Computed values

Task: estimate the r2SCAN meta-GGA result for a threefold-coordinated Ge atom with one dangling bond and three Ge neighbours, near the interface between GeO$_{2}$ and Ge(001) (model no. 2) (0.2 Å into the Ge from interface 2, total charge 0, reaction: Ge• + H2 → Ge-H + H) (remark: one path at one site in one model; the released atom ends up bonded, not free; only H's modes are counted; not checked against measurements).
Answer: zero-point energy correction to the forward activation energy, with hydrogen -0.160 eV, change in forward barrier height due to zero-point energy, deuterated -0.114 eV, ΔZPE‡_rev (H) -0.180 eV, zero-point shift of the backward barrier, ²H -0.128 eV, ΔZPE of reaction for H 0.020 eV and ΔZPE of reaction for D 0.014 eV

Task: estimate the r2SCAN meta-GGA result for Si dangling bond back-bonded to two Si and one O near the SiO$_{2}$/Si(001) interface (1.2 Å into the Si from interface 1, total charge -1, reaction: Si-H → H in one of that atom's back bonds) (remark: one path at one site in one model; a carrier stays in the bands, so the reacting atoms have another charge; only H's modes are counted; the same calculation in HSE06 missed its lab check).
Answer: zero-point energy correction to the forward activation energy, with hydrogen -0.059 eV, change in forward barrier height due to zero-point energy, deuterated -0.042 eV, ΔZPE‡_rev (H) -0.038 eV, zero-point shift of the backward barrier, ²H -0.027 eV, ΔZPE of reaction for H -0.021 eV and ΔZPE of reaction for D -0.015 eV

Task: estimate the r2SCAN meta-GGA result for oxygen vacancy (V_O) close to the interface between amorphous SiO$_{2}$ and amorphous InGaZnO$_{4}$ (model 2) (1.8 Å into the amorphous SiO2 from interface 1, total charge 0, reaction: Si-Si + H2O → Si-OH + H-Si) (remark: one path at one site in one model; the bonds that change differ from those named; may include a change elsewhere in the stack; more than one step, with one saddle converged; only H's modes are counted, with one too many at the saddle; not checked against measurements).
Answer: zero-point energy correction to the forward activation energy, with hydrogen -0.038 eV, change in forward barrier height due to zero-point energy, deuterated -0.027 eV, ΔZPE‡_rev (H) 0.027 eV, zero-point shift of the backward barrier, ²H 0.019 eV, ΔZPE of reaction for H -0.065 eV and ΔZPE of reaction for D -0.046 eV

Q: What does r2SCAN meta-GGA give for a Si dangling bond (backed by two O and one Si) near the interface of SiO2 on Si0.75Ge0.25(110) strained to Si (1.4 Å into the amorphous SiO2 from interface 1, total charge +1, reaction: Si-H → bare Si + H in a nearby bond) (remark: one path at one site in one model; only H's modes are counted; the same calculation in HSE06 missed its lab check)?
A: The zero-point energy correction to the forward activation energy, with hydrogen is -0.102 eV, the change in forward barrier height due to zero-point energy, deuterated is -0.072 eV, the ΔZPE‡_rev (H) is -0.080 eV, the zero-point shift of the backward barrier, ²H is -0.056 eV, the ΔZPE of reaction for H is -0.023 eV and the ΔZPE of reaction for D is -0.016 eV.

Q: What does r2SCAN meta-GGA give for a threefold-coordinated Si atom bonded to two Ge and one Si close to the interface between a HfO$_{2}$/SiO$_{2}$ bilayer and Si$_{0.75}$Ge$_{0.25}$(001) epitaxially strained to Si (0.6 Å into the Si0.75Ge0.25 from interface 4, the lower (001) face of Si0.75Ge0.25 against SiO2, total charge +1, reaction: Si-H → bare Si + H in a nearby bond) (remark: one path at one site in one model; only H's modes are counted; the same calculation in HSE06 missed its lab check)?
A: The zero-point energy correction to the forward activation energy, with hydrogen is -0.071 eV, the change in forward barrier height due to zero-point energy, deuterated is -0.050 eV, the ΔZPE‡_rev (H) is -0.077 eV, the zero-point shift of the backward barrier, ²H is -0.054 eV, the ΔZPE of reaction for H is 0.005 eV and the ΔZPE of reaction for D is 0.004 eV.

Task: estimate the r2SCAN meta-GGA result for a three-Ga-backed N dangling-bond trap near Si$_{3}$N$_{4}$ on polar-face Al$_{0.25}$Ga$_{0.75}$N (0.9 Å into the Al0.25Ga0.75N from interface 2, the N face, (000-1), of Al0.25Ga0.75N against Si3N4, total charge 0, reaction: N-H + H′2 → N-H′ + HH′) (remark: one path at one site in one model; an end point may not be fully relaxed; more than one step, with one saddle converged; the path dips below its end; only H's modes are counted; not checked against measurements).
Answer: zero-point energy correction to the forward activation energy, with hydrogen -0.035 eV, change in forward barrier height due to zero-point energy, deuterated -0.024 eV, ΔZPE‡_rev (H) -0.033 eV, zero-point shift of the backward barrier, ²H -0.023 eV, ΔZPE of reaction for H -0.002 eV and ΔZPE of reaction for D -0.001 eV

Task: estimate the r2SCAN meta-GGA result for an O vacancy near the interface of amorphous HfO2 on amorphous In3GaZn2O8 (5.1 Å into the amorphous HfO2 from interface 1, total charge 0, reaction: the O vacancy + H2 → 2 H on its cations) (remark: one path at one site in one model; may include a change elsewhere in the stack; only H's modes are counted; not checked against measurements).
Answer: zero-point energy correction to the forward activation energy, with hydrogen -0.161 eV, change in forward barrier height due to zero-point energy, deuterated -0.114 eV, ΔZPE‡_rev (H) -0.129 eV, zero-point shift of the backward barrier, ²H -0.091 eV, ΔZPE of reaction for H -0.032 eV and ΔZPE of reaction for D -0.023 eV